Simulation summary

LAK on r²SCAN geometries gives an In atom (bonded to 5 O at 2.10 to 2.15 Å) in low-density amorphous InGaZnO4 (4.75 g/cm³) (defect-free, melt-quenched sample 2) (remark: such values missed their lab check, which had only other elements; a learned potential made the glass) a quadrupole coupling C_Q of ¹¹⁵In of 157 MHz. LAK on r²SCAN geometries gives an In atom (bonded to 5 O; to 6 O without the defect; 2.19 Å from the defect) at an O vacancy (charge 0; the missing O was bonded to 3 In and 1 Zn; nearest metals In at 1.8 Å, Zn at 1.8 Å, In at 2.2 Å, In at 2.9 Å and Zn at 3.7 Å) in amorphous In-Ga-Zn oxide (In:Ga:Zn = 1:1:2) (remark: such values missed their lab check, which had only other elements; a learned potential made the glass) a quadrupole coupling C_Q of ¹¹⁵In of -239 MHz. HSE06 on r²SCAN geometries predicts that an In atom (with a share of the trapped electrons; neighbours O at 2.06, 2.27, 2.27 and 2.65 Å; nearest metal Ga at 2.91 Å; 3.59 Å from the defect) at interstitial H (charge -1; as a hydroxyl; nearest metals Ga at 2.4 Å, Zn at 2.7 Å, Ga at 2.8 Å, Zn at 2.8 Å and Zn at 3.0 Å) in amorphous In-Ga-Zn oxide (In:Ga:Zn = 3:1:1) (remark: such values missed their lab check, which had only other elements; a learned potential made the glass; it may ionize in a larger cell; metals trap two of the electrons, and in HSE06 such forms are almost never as stable as charge +1; includes a lasting rearrangement of the glass) has a quadrupole coupling C_Q of ¹¹⁵In of -422 MHz and a field-gradient asymmetry η of 0.26. r²SCAN with semicore states gives an In atom (bonded to 5 O at 2.00 to 2.25 Å) in amorphous multicomponent oxide with In, Ga and Zn cations in a mole ratio of 5:1:3 (defect-free, melt-quenched sample 2) (remark: such values missed their lab check, which had only other elements; a learned potential made the glass) a quadrupole coupling C_Q of ¹¹⁵In of -195 MHz. DFT (r2SCAN) gives an In atom (bonded to 5 O at 2.09 to 2.20 Å) in amorphous multicomponent oxide with In, Ga and Zn cations in a mole ratio of 2:1:2 (defect-free, melt-quenched sample 3) (remark: such values missed their lab check, which had only other elements; a learned potential made the glass) a quadrupole coupling C_Q of ¹¹⁵In of 121 MHz and a field-gradient asymmetry η of 0.88. LAK on r²SCAN geometries predicts that an In atom (bonded to 6 O; 2.64 Å from the defect) at interstitial H (charge +1; as a hydroxyl; nearest metals In at 2.3 Å, In at 2.6 Å, In at 2.7 Å, In at 2.7 Å and Ga at 3.0 Å) in amorphous multicomponent oxide with In, Ga and Zn cations in a mole ratio of 2:2:1 (remark: such values missed their lab check, which had only other elements; a learned potential made the glass; includes a lasting rearrangement of the glass) has a quadrupole coupling C_Q of ¹¹⁵In of -161 MHz. HSE06 on r²SCAN geometries predicts that an In atom (bonded to 5 O; 3.91 Å from the defect) at an O vacancy holding two H (charge +2; as one H on metal and a hydroxyl; the missing O was bonded to 3 In and 1 Zn; nearest metals Zn at 1.9 Å, In at 2.1 Å, In at 2.2 Å, In at 2.4 Å and In at 3.6 Å) in amorphous multicomponent oxide with In, Ga and Zn cations in a mole ratio of 4:1:1 (remark: such values missed their lab check, which had only other elements; a learned potential made the glass) has a quadrupole coupling C_Q of ¹¹⁵In of -159 MHz. DFT (r2SCAN) gives an In atom (bonded to 5 O; to 6 O without the defect; 2.67 Å from the defect) at an O vacancy (charge +2; the missing O was bonded to 3 In and 1 Zn; nearest metals Zn at 1.7 Å, In at 2.6 Å, In at 2.7 Å, In at 2.8 Å and Zn at 3.2 Å) in a-In-Zn-O (cation ratio In:Zn = 1:3) (remark: such values missed their lab check, which had only other elements; a learned potential made the glass; includes a lasting rearrangement of the glass) a quadrupole coupling C_Q of ¹¹⁵In of 173 MHz and a field-gradient asymmetry η of 0.79. DFT (r2SCAN) predicts that an In atom (bonded to 5 O; 2.65 Å from the defect) at interstitial H (charge +1; as a hydroxyl; nearest metals In at 2.7 Å, Ga at 2.7 Å, In at 2.7 Å, Ga at 2.8 Å and In at 2.9 Å) in amorphous In-Ga oxide (In:Ga = 1:1) (remark: such values missed their lab check, which had only other elements; a learned potential made the glass; includes a lasting rearrangement of the glass; the sign means little, as η is near 1) has a quadrupole coupling C_Q of ¹¹⁵In of 177 MHz and a field-gradient asymmetry η of 0.95. HSE06 on r²SCAN geometries predicts that an In atom (bonded to 5 O; 3.40 Å from the defect) at an O vacancy holding one H (charge +1; as H on metal; the missing O was bonded to 2 In, 1 Ga and 1 Zn; nearest metals Zn at 1.8 Å, In at 2.0 Å, In at 2.1 Å, Ga at 2.8 Å and Ga at 3.5 Å) in amorphous multicomponent oxide with In, Ga and Zn cations in a mole ratio of 3:1:2 (remark: such values missed their lab check, which had only other elements; a learned potential made the glass) has a quadrupole coupling C_Q of ¹¹⁵In of -284 MHz. DFT (r2SCAN) gives an In atom (bonded to 5 O at 2.07 to 2.19 Å) in a-In-Ga-O (cation ratio In:Ga = 3:1) (defect-free, melt-quenched sample 3) (remark: such values missed their lab check, which had only other elements; a learned potential made the glass) a quadrupole coupling C_Q of ¹¹⁵In of 254 MHz and a field-gradient asymmetry η of 0.30. r²SCAN with semicore states predicts that an In atom (bonded to 5 O at 2.08 to 2.26 Å) in a-In-Ga-O (cation ratio In:Ga = 1:5) (defect-free, melt-quenched sample 2) (remark: such values missed their lab check, which had only other elements; a learned potential made the glass) has a quadrupole coupling C_Q of ¹¹⁵In of 282 MHz. DFT (r2SCAN) gives an In atom (bonded to 6 O at 2.12 to 2.20 Å) in amorphous In-Ga-Zn oxide (In:Ga:Zn = 10:1:1) (defect-free, quenched sample 1) (remark: such values missed their lab check, which had only other elements; a learned potential made the glass) a quadrupole coupling C_Q of ¹¹⁵In of 111 MHz and a field-gradient asymmetry η of 0.04. LAK on r²SCAN geometries predicts that an In atom (bonded to 6 O; 3.51 Å from the defect) at an O vacancy holding two H (charge 0; as two H on metals; the missing O was bonded to 4 In; nearest metals In at 2.0 Å, In at 2.1 Å, In at 2.9 Å, In at 3.2 Å and In at 3.6 Å) in In2O3 (amorphous) (remark: such values missed their lab check, which had only other elements; a learned potential made the glass; the structure isn't a minimum in HSE06) has a quadrupole coupling C_Q of ¹¹⁵In of -190 MHz. r²SCAN with semicore states predicts that an In atom (bonded to 6 O at 2.10 to 2.49 Å) in amorphous multicomponent oxide with In, Ga and Zn cations in a mole ratio of 2:1:1 (defect-free, melt-quenched sample 2) (remark: such values missed their lab check, which had only other elements; a learned potential made the glass) has a quadrupole coupling C_Q of ¹¹⁵In of 247 MHz. DFT (r2SCAN) gives an In atom (bonded to 6 O; 2.26 Å from the defect) at an O vacancy (charge +2; the missing O was bonded to 3 In and 1 Zn; nearest metals Zn at 1.9 Å, In at 2.3 Å, In at 2.6 Å, In at 2.7 Å and In at 3.2 Å) in a-In-Zn-O (cation ratio In:Zn = 2:1) (remark: such values missed their lab check, which had only other elements; a learned potential made the glass) a quadrupole coupling C_Q of ¹¹⁵In of 252 MHz and a field-gradient asymmetry η of 0.58. HSE06 on r²SCAN geometries predicts that an In atom (bonded to 6 O; 2.25 Å from the defect) at an O vacancy holding two H (charge 0; as two H on metals; the missing O was bonded to 4 In; nearest metals In at 2.3 Å, In at 2.6 Å, In at 2.6 Å, In at 2.8 Å and Zn at 3.0 Å) in a-In-Zn-O (cation ratio In:Zn = 1:2) (remark: such values missed their lab check, which had only other elements; a learned potential made the glass) has a quadrupole coupling C_Q of ¹¹⁵In of -140 MHz. HSE06 on r²SCAN geometries predicts that an In atom (neighbours O at 2.10, 2.12, 2.16, 2.26 and 2.31 Å; nearest metal Ga at 3.10 Å; 2.56 Å from the defect) at interstitial H (charge +1; as a hydroxyl; nearest metals Ga at 2.4 Å, In at 2.6 Å, In at 2.7 Å, In at 2.8 Å and In at 3.1 Å) in amorphous multicomponent oxide with In, Ga and Zn cations in a mole ratio of 2:1:3 (remark: such values missed their lab check, which had only other elements; a learned potential made the glass) has a quadrupole coupling C_Q of ¹¹⁵In of 307 MHz and a field-gradient asymmetry η of 0.72. DFT (r2SCAN) gives an In atom (with a share of the trapped electrons; neighbours O at 2.19, 2.28, 2.34 and 2.63 Å; nearest metal In at 3.36 Å; 1.83 Å from the defect) at an O vacancy (charge 0; the missing O was bonded to 2 In and 2 Zn; nearest metals In at 1.8 Å, In at 2.2 Å, Zn at 2.4 Å, Zn at 3.0 Å and Zn at 3.4 Å) in amorphous multicomponent oxide with In, Ga and Zn cations in a mole ratio of 1:1:4 (remark: such values missed their lab check, which had only other elements; a learned potential made the glass; it may ionize in a larger cell) a quadrupole coupling C_Q of ¹¹⁵In of 301 MHz and a field-gradient asymmetry η of 0.52. LAK on r²SCAN geometries predicts that an In atom (with a share of the trapped electrons; neighbours O at 2.02, 2.12 and 2.19 Å; nearest metal Ga at 2.54 Å; 2.08 Å from the defect) at an O vacancy (charge 0; the missing O was bonded to 1 In and 2 Ga; nearest metals Ga at 1.4 Å, Ga at 2.0 Å, In at 2.1 Å, Ga at 3.4 Å and Ga at 3.4 Å) in a-In-Ga-O (cation ratio In:Ga = 1:2) (remark: such values missed their lab check, which had only other elements; a learned potential made the glass) has a quadrupole coupling C_Q of ¹¹⁵In of -475 MHz and a field-gradient asymmetry η of 0.15.